First-principles data

## In2O3 (Ia-3) with Sb on 1.56% of the In sites (4.8×10²⁰ cm⁻³), periodic array of neutral dopants, site beside 6 O, at the undoped r2SCAN lattice, no spin-orbit coupling
r2SCAN meta-GGA results
remark: not checked against measurements
Fermi level position above the conduction band edge of the undoped host in the rigid-band approximation (RBA) at the same electron count: 1.207 eV
D(EF) for rigid bands of the pure host at matched electron density: 1.6e+21 per eV per cm³

## bare a-Al2O3, surface Al atom (bonded to 3 O, and to Cl of the adsorbate; 0.1 Å below the adsorbate-free surface's top heavy atom) beside reacted BCl3 (split into BCl2 (on Al and O) and Cl (on Al)), areal coverage of 0.90 per square nanometer
r²SCAN ΔSCF on r²SCAN+rVV10 geometries results
remark: its lab check passed, but had no case like this; one small patch, and a learned potential made the glass; its calibration, in a metal, may not carry over; other products may be lower
Al 2p3/2 core ionization energy (relative to the vacuum level of the surface with no adsorbate, calibrated using one experimental peak): 80.68 eV

## TaSi2 (space group P6222), C40 structure, in shear on (11-20) along [0001], other stresses relaxed
r2SCAN meta-GGA results
E_strain at shear strain γ = 1.4%: 1.3 meV atom⁻¹
E_strain at shear strain γ = 3.5%: 8.3 meV atom⁻¹
E_strain at shear strain γ = 7%: 32.8 meV atom⁻¹
E_strain at shear strain γ = 10.5%: 72.7 meV atom⁻¹
E_strain at shear strain γ = 14%: 126.5 meV atom⁻¹
E_strain at shear strain γ = 17.5%: 191.1 meV atom⁻¹

## an O vacancy with added Cl near the interface of amorphous SiO2 on amorphous InGaZnO4, 0.8 Å into the amorphous InGaZnO4 from interface 1
HSE06 hybrid DFT results
remark: one site in one model; the glass itself may hold the carrier; involves a charge at which the stack's own anions bond to each other; this method missed its lab check
(+3/+2) charge transition level above the a-InGaZnO4 VBM: 0.20 eV

## hydroxylated α-cristobalite SiO2(101) (single silanols, 4.9 OH/nm²), band of the rock of CH3 bonded to O (4 modes per cell) at the reacting site after the step O-Hf(OMe)3* + H2S → O-Hf(OMe)2(SH)* + MeOH (earlier: Hf(OMe)4 monomer binds at O-H and loses OMe as MeOH), 1.6 nm² surface cell
r²SCAN+rVV10 results
remark: not checked against measurements; the product may have lower forms
IR intensity per cell with the field normal to the surface: 4.5 km/mol

## monoclinic hafnium oxide, O_{i}–Sn_{Hf}, charge +1, spin 1/2, about C1 symmetry, nucleus: O with 1 O at 1.37 Å and 2 Hf at 2.16 to 2.55 Å, part of the defect and with the most spin
PBEsol on HSE06 geometries results
remark: the sign means little, as η is near 1
¹⁷O CQ: 12.4 MHz

## AlSc (space group Pm-3m), He_{i}, ground-state configuration, He adjacent to 2 Sc
r2SCAN meta-GGA results
Bader charge on He: -0.18 e
volume of the He atom's Bader basin: 4.6 Å^3

## GaN(0001)–Al2O3 interface structure, O atom (bonded to 3 Al at 1.81 to 1.88 Å; 5.4 Å from the defect's centre; 3.2 Å into the amorphous Al2O3 from the interface at the Ga face (0001) of GaN) at an O vacancy (charge 0; 1.1 Å into the amorphous Al2O3 from the interface at the Ga face (0001) of GaN) in a stack
PBEsol ΔSCF on HSE06 geometries results
remark: atoms' shifts narrowly missed their lab check; one small model of the interface; the glass has partly ordered; not converged with the cell's size
O 1s BE shift (reference: mean peak position inside the amorphous Al2O3, defect absent): -0.49 eV
O 1s core-level shift in the initial-state approximation, relative to the average for atoms inside the amorphous Al2O3 in the absence of the defect: -0.23 eV

## bare (-111) surface of monoclinic ZrO2, N atom (bonded to 2 C and Zr, and to Zr of the surface; one of 2 alike) of intact adsorbed Zr(NEtMe)4, areal coverage of 0.75 per square nanometer
r²SCAN+rVV10 results
smallest bonded N–C distance: 1.46 Å
length of the longest nitrogen–carbon bond: 1.47 Å
nitrogen–zirconium bond length: 2.27 Å
distance from adsorbate N to the bonded surface Zr atom: 2.33 Å
height h above the top non-H atom of the adsorbate-free slab: 1.4 Å

## the aqueous cleavage of the Si-O bond of Si(OH)2F-OH by HF with H3PO4, 3 further explicit waters, etchant at 1 mol/L, its parts already together, associative path
ωB97M-V/SMD//B3LYP-D4 results
remark: this method missed its lab check
Gibbs free energy of the reactant complex relative to the separated reactants at 25 °C: 24.9 kJ/mol
ΔG‡(TS1) vs. separated reactants (Si–F formation + H transfer, 25 °C): 43.9 kJ/mol
Gibbs free energy of the first intermediate (adduct) relative to the separated reactants at 25 °C: 13.1 kJ/mol
free energy of intermediate 2 (an adduct) with respect to the isolated reactants at 25 °C: 25.8 kJ/mol
Gibbs free energy change for forming the third intermediate (adduct) from the isolated reactants at 25 °C: 13.9 kJ/mol
ΔG(TS3, Si–O cleavage) vs. separated reactants at 25 °C: 24.4 kJ/mol

## MoN (molybdenum mononitride) (space group Pnma), P bound to the Mo vacancy, P coordination: 3 N, incl. E_f(V_Mo) vs. elemental Mo, P source: P2 gas
PBEsol on rescaled r²SCAN geometries results
remark: not checked against measurements; the defect's cell may have distorted, which slightly raises its energy
heat of solution without zero-point correction: 2.44 eV
solution energy including r2SCAN zero-point energy: 2.48 eV

## a-InGaZnO (In:Ga:Zn = 1:4:1), Ga atom (bonded to 4 O at 1.83 to 1.92 Å), undefected host, quenched structure no. 3
r²SCAN with semicore states results
remark: such values missed their lab check; a learned potential made the glass
C_Q(⁷¹Ga): 14.4 MHz

## Nb (niobium) (space group Im-3m), substitutional Ta (Nb site) at the mixed-character 1/2⟨111⟩ dislocation with 71° between line and Burgers vector, 1/2⟨111⟩(110) slip system, dislocation line along ⟨111⟩, one defect every 8.5 Å along the dislocation
r²SCAN on PBEsol geometries results
remark: this method missed its lab check in other metals; only the best place tried, as it's hardly bound or is repelled
binding energy to the dislocation (positive = attractive): -0.01 eV

## AbC BcA parallel bilayer, CdI2-type ZnBr2 on ZrS2, site order bottom to top, uppercase = anion, coherently strained layers
rev-vdW-DF2 results
remark: not checked against measurements
valence band maximum with respect to the top-surface vacuum level: -6.591 eV
energy of the conduction band bottom with the top-side vacuum level set to zero: -5.393 eV

## (0001)-oriented β-Si3N4 with 6.0 NH2 and 6.0 NH surface species per nm², band of the bend of CH bonded to two C (the 6th highest in wavenumber of 9 such; one mode per cell) at the reacting site after the step N-H* + SiPh(OMe)3 → N-SiPh(OMe)2* + MeOH, 1.5 nm² surface cell
DFT (PBEsol) results
remark: not checked against measurements; the product may have lower forms; rough, from few k-points
IR intensity per cell summed over both in-plane directions: 17 km/mol

## RuSi (space group Pm-3m), Co on Ru's site
optB86b-vdW on r²SCAN geometries results
remark: not checked against measurements; a structure wasn't relaxed in its final electronic state
defect formation energy of dissolved Co, chemical potentials fixed by bulk Co and bulk Ru: 0.84 eV

## Si(111)-(2×2) adatom/rest-atom model + 5.9 HF/nm² (adsorbed on the bare surface), removal of one surface atom as SiF3(g), 1.53 nm² supercell
r²SCAN+rVV10 results
remark: not checked against measurements; a rebuilt layer, which a real surface needn't reach; an upper bound
removal energy at the easiest site found, with any ligands taken from the surface: 3.24 eV

## bare bixbyite In2O3(111), F atom (in F5Mo; bonded to Mo; one of 2 alike) of reacted MoF6 (split into F5MoO (with O from the slab, on In) and F (on In)), coverage 0.56 per nm²
HSE06 ΔSCF on r²SCAN+rVV10 geometries results
remark: its lab check passed, but had no case like this; other products may be lower; less sure, as electrons probably drifted into a level that the hole pulls down
F 1s core ionization energy (relative to the vacuum level of the surface with no adsorbate, calibrated using one experimental peak): 691.23 eV

## gas-phase formation of TiH4 and HI from TiH3I and H2 by protonolysis
r²SCAN-D4//ωB97X-D3(BJ) results
remark: the same calculation in ωB97M-V missed its lab check on transition metals' reaction enthalpies
enthalpy change from reactants to products at 298 K: 198.2 kJ/mol

## cubic yttrium oxide (space group Ia-3), F_{O}–F_{O}, charge +1, spin 1/2, about C1 symmetry, nucleus: O with 4 Y at 2.21 to 2.30 Å, 4.66 Å from the atom with the most spin
r²SCAN on HSE06 geometries results
remark: this charge is never the stable one; in a test radical the isotropic part was over 25% off the all-electron value
¹⁷O hyperfine coupling (Axx + Ayy + Azz)/3: -16.5 MHz
uniaxial hyperfine constant b of the oxygen-17 nucleus (A∥ = a + 2b): -3.93 MHz

## germanium vacancy (V_Ge) near the interface of SiO2 with (110)-oriented Si0.75Ge0.25 biaxially strained to match silicon, in the Si0.75Ge0.25, 4.8 Å away from interface 1, site bonded to 1 germanium and 3 silicon atoms
HISS results
remark: one site in one model; one charge is only metastable; the defect moves or rebonds away from this site; its rebonding leaves an atom further out short of a bond; not converged with the cell's size; the same calculation in HSE06 missed its lab check
trap energy ET − EV for the -2/-3 transition, with respect to the Si0.75Ge0.25 valence band: 1.44 eV
trap energy ET − EV for the -3/-4 transition, with respect to the Si0.75Ge0.25 valence band: 1.57 eV

## polar orthorhombic (Pca21) HfO2 with Sr on 3.12% of the cation sites and Nb on 6.25% of the cation sites, stress-free, one quasi-random Hf29Nb2SrO64 cell
r2SCAN meta-GGA results
mean static relative permittivity at constant strain: 23.2
εa at fixed strain (static, long axis): 20.5
ε22^S (static): 25.7
εc at fixed strain (static, polar axis): 23.5

## 2H-MoS2 (P63/mmc) with a substitutional Re_Mo density of 5.8×10²⁰ cm⁻³ (3.12% of the Mo sublattice), bulk layered host at its undoped r2SCAN+rVV10 lattice constants, regularly spaced neutral dopants, without spin-orbit effects
r²SCAN on r²SCAN+rVV10 geometries results
remark: the same calculation in HSE06 missed its lab check
m*e,opt of the undoped host in the RBA at matched carrier density: 0.702 m_e
unscreened plasmon energy of the undoped host at matched electron density in the rigid-band approximation (RBA): 1.06 eV

## phosphorus-doped γ-InSe, R3m, with P substituting for 6.25% of the Se atoms (1.1×10²¹ /cm³), layered bulk, q = 0 dopants in a periodic supercell, site adjacent to 3 In on the −z side of its layer, cell fixed at the host r2SCAN+rVV10 lattice, dopant site 3m, spin-orbit coupling not included
r²SCAN on r²SCAN+rVV10 geometries results
remark: the same calculation in HSE06 missed its lab check; another form is close in energy, and other methods may prefer it
computed ΔEg on doping (host-like band edges): -0.119 eV

## dimer-reconstructed (100) face of Si0.5Ge0.5 with OH bound to each dimer's silicon atom and H to its germanium partner, alternating sides along the row, etch step (*GeH)(*Si)2Si(OH) + HF(g) + H2O(g) → (*GeH)(*Si)SiF(OH) + *SiH + H2O(g) (HF breaking the Si-Si back bond, with H2O as the proton's relay), target Si bound before the step to O at 1.66 Å, Ge at 2.47 Å and two Si neighbours at 2.35 and 2.36 Å, 2.35 Å bond severed, in-plane cell area 1.22 nm²
RPBE//r²SCAN+rVV10 results
remark: not checked against measurements; a better way to the gas may need less; one random arrangement of the alloy; other bonds change too
E_des of the gaseous product: -0.03 eV

## the gas-phase abstraction VOCl3 + CH3 → VOCl2 + CH3Cl
ωB97X-D3(BJ) results
reaction entropy ΔSr (298 K, 1 bar): 23.8 J/(mol K)
ΣZPE(products) − ΣZPE(reactants): 15.2 kJ/mol

## zinc-blende cadmium telluride (space group F-43m), Ta_{Cd}, net magnetization 1 μB (q = +2), 2 μB (q = +1)
HISS results
remark: such barriers missed their lab check, and real ones can be far lower
classical barrier for electron capture at charge state +2 (configuration-coordinate diagram): 0.98 eV
Marcus barrier for conduction-band electron capture by the +2 charge state: 1.01 eV
classical hole capture barrier at charge +1 from the configuration coordinate diagram: 0.03 eV
non-radiative hole-capture barrier by Marcus theory, starting from charge state +1: 0.03 eV

## W(110), with half a layer of O in threefold hollows (2×1), surface W atom (bonded to 2 O and 10 W, and to Cl of the adsorbate; 1.1 Å below the adsorbate-free surface's top heavy atom) beside reacted HfCl4 (split into Cl3Hf (on O and W) and Cl (on W)), coverage 0.88 per nm²
r²SCAN+rVV10 results
remark: other products may be lower
smallest bonded W–O distance: 2.04 Å
length of the longest tungsten–oxygen bond: 2.18 Å
smallest bonded W–W distance: 2.70 Å
longest W–W bond length: 3.19 Å
W–Cl bond length to the adsorbate: 2.57 Å

## amorphous In-Ga-Zn oxide (In:Ga:Zn = 2:1:1), O atom (bonded to 3 In; 2.69 Å from the defect) at an O vacancy holding two H (charge 0; as two H on metals; the missing O was bonded to 3 In; nearest metals In at 1.9 Å, In at 2.1 Å, In at 2.3 Å, In at 3.1 Å and Ga at 3.4 Å)
HSE06 on r²SCAN geometries results
remark: such values missed their lab check; a learned potential made the glass
nuclear quadrupole coupling constant C_Q of ¹⁷O: 4.08 MHz

## bare Ir(111), C atom (bonded to H, 2 C and Co; C-C 1.50 to 1.51 Å, C-Co 2.02 Å) of intact adsorbed CoCp2, coverage 0.98 per nm²
PBEsol ΔSCF on r²SCAN+rVV10 geometries results
remark: its lab check passed, but had no case like this; partly dissociated, with a bond stretched by over 18%; may be in another magnetic state
C 1s core-level binding energy (CLBE, Fermi-level reference, aligned to one measured peak): 283.56 eV

## a-InGaZnO (In:Ga:Zn = 5:1:6), O atom (bonded to 3 In; to 4 In without the defect; 2.38 Å from the defect) at an O vacancy holding one H (charge -1; as H on metal; the missing O was bonded to 4 In; nearest metals In at 1.5 Å, In at 2.1 Å, In at 2.2 Å, In at 2.5 Å and Zn at 3.7 Å)
r2SCAN meta-GGA results
remark: such values missed their lab check; a learned potential made the glass; it may ionize in a larger cell; metals trap two of the electrons, and in HSE06 such forms are almost never as stable as charge +1
nuclear quadrupole coupling constant C_Q of ¹⁷O: 4.86 MHz
asymmetry ηQ of the quadrupole coupling tensor: 0.05

## a shorted capacitor of wurtzite Al0.67Sc0.33N (0001) between Pt(111) electrodes, 8 cation planes thick, ordered alloy with zigzag chains of the rarer cation, fcc Pt strained to fit the film, abrupt single-domain model, with 1 N removed and 1 O added for each outermost cation at its top interface
TASK on r²SCAN+rVV10 geometries results
remark: not checked against measurements; a band edge is near the Fermi level in r2SCAN+rVV10, so carriers may spill into the film
difference in electron barrier height averaged over both contacts (upward minus downward polarisation): -1.40 eV